Calculated properties

CaMn6SiO12 in I41/acd / r²SCAN+U / magnetic moment: 1.20 μB per atom
Bi2MnSe4 in C2/m / r²SCAN+rVV10 / magnetic moment: 0.00 μB per atom
TlMnSbSe3 in P21/m / r²SCAN+rVV10 / magnetic moment: 0.00 μB per atom
Rb3CaCu2F9 in C2 / r²SCAN+U / magnetic moment: 0.00 μB per atom